an additional ruthenium atom in the amorphous SnO<sub>2</sub> matrix (Fermi level in the centre of the gap) was studied in DFT-r2SCAN (remark: not checked against measurements; a learned potential made the glass; the cell was lower at charge +1, +2, +3 and +4, which isn't counted; charge or spin leaves the guest in some cells), where its minimum-energy charge state q equals 0.00 e.

The V_Ru–S complex in ruthenium(IV) oxide (RuO<sub>2</sub>) (P4<sub>2</sub>/mnm) (S in 3-fold O coordination) was studied in PBEsol on rescaled r2SCAN geometries (remark: not checked against measurements; run without spin, though r2SCAN would give the crystal moments), where its binding energy of interstitial sulfur to the vacancy excluding ZPE (positive for attraction) equals 4.55 eV and its trapping energy of interstitial sulfur at the vacancy (positive if trapping is favourable, including r2SCAN zero-point energy) equals 4.58 eV.

Within rev-vdW-DF2, the RhCl/RhAl(110) adsorption system (Al/Rh-terminated, 6.9 Al(CH<sub>3</sub>)/nm² preadsorbed) (lateral cell area: 1.01 nm²) (remark: this method missed its lab check on clean surfaces; an adsorbed state may be short-lived) is found to have a formation energy E<sub>f</sub> with respect to solid rhodium and gaseous HCl and H<sub>2</sub> of -2.08 eV and a ΔE<sub>ads</sub> relative to the clean surface (positive = weaker adsorption) of -1.93 eV.

Within DD-PBE0 on HSE06 geometries, Al on Si's site next to B on Si's site in Si2N2O (Cmc21) (charge -1, spin 1/2, about C1 symmetry, nucleus: N with 3 Si at 1.72 to 1.74 Å, 2.85 Å from the atom with the most spin) is found to have an a<sub>iso</sub>(¹⁴N) of 4.18 MHz, a dipolar hyperfine coupling T of ¹⁴N (A∥ = A<sub>iso</sub> + 2T) of 1.48 MHz, a ¹⁴N nuclear quadrupole coupling constant of -2.25 MHz and a spin density integrated over the atom's Voronoi cell of 0.024 electrons.

Within DFT-HSE06, the complex formed by a vacancy on the oxygen sublattice and titanium at the hafnium position in ferroelectric orthorhombic hafnia (charge +1, spin 1/2, on the O site with 4 Hf at a mean 2.18 Å, about C1 symmetry, nucleus: Hf with 7 O at 2.09 to 2.24 Å, 3.69 Å from the atom with the most spin) (remark: hardly checked against measurements for such a metal; the electron may be partly the host's own; the isotropic part lacks core polarization) is found to have an isotropic hyperfine coupling constant of ¹⁷⁷Hf of 7.26 MHz and a ¹⁷⁷Hf anisotropic hyperfine parameter b (A∥ = a + 2b) of 0.38 MHz.

The band of the Al-O stretch of OH bonded to two Al (one mode per cell) at the reacting site after the step O-H* + SiMe3Cl → O-SiMe3* + HCl on hydroxylated α-Al<sub>2</sub>O<sub>3</sub>(0001) with a bridging OH density of 15.3 nm⁻² (A<sub>cell</sub> = 1.4 nm²) was studied in r2SCAN+rVV10 (remark: not checked against measurements; the product may have lower forms; less sure, as it couples to atoms that were held), where its out-of-plane IR intensity per cell equals 3.2 km/mol.

the gas-phase oxidative addition of GeH<sub>4</sub> to RhCl(CO)<sub>2</sub> to form RhH(GeH<sub>3</sub>)Cl(CO)<sub>2</sub> was studied in CCSD(T)//ωB97X-D3(BJ) (remark: the same calculation in ωB97M-V missed its lab check on transition metals' reaction enthalpies), where its enthalpy change of the reaction at 298 K equals -84.8 kJ/mol.

Within HSE06 on r2SCAN+rVV10 geometries, anatase TiO2 with 1 Y for Ti and 1 interstitial Li in 16 formula units (lowest arrangement found, stress-free, space group P1) (remark: not checked against measurements) is found to have a calculated bandgap energy of 3.59 eV.